We ran optB88-vdW//rev-vdW-DF2 on the elementary step N2O* → NO* + N* over Mo(110) in the presence of 1.7 adsorbed PhEt molecules per nm² (1.75 nm² cell, PhEt: ethylbenzene) (remark: the same calculation in rev-vdW-DF2 missed its lab check on clean surfaces' barriers; the search may have missed a lower arrangement of the layer; the clean surface's cell may differ in width; the clean surface's value is doubtful) and found that its energy of the transition state less that on the clean surface, both relative to the gas is -0.11 eV.

When an O atom (bonded to 3 Ta of the surface) of reacted acetic acid (split into C2H3O (on Ta), O (on Ta) and H (on Ta)) on bare θ-TaN(0001), ending in Ta (at a coverage of 1.12/nm²) is calculated with r²SCAN on r²SCAN+rVV10 geometries (remark: the surface is metastable, as it has a lower form; other products may be lower), the Bader charge of O (ground state) is -1.21 e, the Bader charge of O (with the core hole, counting its charge) is -0.78 e and the adsorbate's gain of Bader electrons with the core hole (which overstates the charge transfer) is 0.60.

When V at the hcp Ru Σ7 (21-30)[0001] symmetric tilt GB (area per solute atom of 0.61 nm²) is calculated with DFT-PBEsol (remark: the same calculation in r2SCAN missed its lab check), the segregation energy from a substitutional site in bulk Ru (negative if bound) (most stable site) is -0.47 eV.

When a Hf atom (bonded to 5 O at 1.94 to 2.35 Å; 1.9 Å from the defect's centre; 1.3 Å into the monoclinic HfO2 from the interface) at an O vacancy (charge -1; spin moment 1 μB; 2.5 Å into the monoclinic HfO2 from the interface) in a stack of layer of (001)-oriented m-HfO2 with an amorphous SiO2 underlayer is calculated with r²SCAN ΔSCF on HSE06 geometries (remark: atoms' shifts narrowly missed their lab check; one small model of the interface; the mean of any spin-split line; the frozen core made Hf's shifts 21% too large in test molecules), the core-level Hf 4f binding-energy shift (relative to the same atom without the defect) is -1.79 eV.

We ran DD-r²SCAN on a substitutional gallium dopant neighboring a substitutional sulfur dopant in Ge (net spin moment: 1 μB for charge 0, 0 μB for charge -1) (remark: it has rearranged away from the named sites; such values missed their lab check) and found that its relaxation energy (charge 0, from the geometry of charge -1) is 0.56 eV and its relaxation energy (charge -1, from the geometry of charge 0) is 0.16 eV.

We ran HSE06 on r²SCAN geometries on the 84 O atoms in a-In-Zn-O (cation ratio In:Zn = 1:2) (undefected host, quenched structure no. 3) (remark: such values missed their lab check; a learned potential made the glass) and found that its mean size of the quadrupole coupling C_Q of ¹⁷O (over all) is 2.31 MHz, its mean size of the quadrupole coupling C_Q of ¹⁷O (over the 3 bonded to 3 metals) is 4.19 MHz, its mean size of the quadrupole coupling C_Q of ¹⁷O (over the 76 bonded to 4 metals) is 2.23 MHz and its mean size of the quadrupole coupling C_Q of ¹⁷O (over the 5 bonded to 5 metals) is 2.36 MHz.

When Mg_Si at the C-core 30° Shockley partial in the basal plane of C1 Si1 [P6_3mc] (4H polytype, Burgers vector 1/3⟨1-100⟩, line along ⟨11-20⟩, glide plane (0001), core structure: glide set, with its core atoms paired along the line, one defect per 12.3 Å of line) is calculated with DFT-r2SCAN (remark: this method missed its lab check in Si), the binding energy to the dislocation (positive if they attract, Fermi level at mid-gap, charge -1 at the core and -2 in the bulk) is 0.93 eV, the binding energy to the dislocation (positive if they attract, charge 0) is 1.55 eV, the binding energy to the dislocation (positive if they attract, charge -1) is 1.34 eV and the binding energy to the dislocation (positive if they attract, charge -2) is 0.76 eV.

When the intermediate in the aqueous cleavage of the Si-C bond of Si(OH)F2-CH3 (a cluster model of a low-k organosilicate) by OH⁻ with N(CH3)4⁺ (3 further explicit waters, etchant at 1 mol/L, its parts already together, associative path; at this point: adduct) is calculated with ωB97M-V/SMD//B3LYP-D4, the Si-C Wiberg bond order (bond to the leaving group) is 0.76, the intrinsic atomic orbital charge on the central Si is 1.85 e and the intrinsic atomic orbital charge on the leaving C is -0.93 e.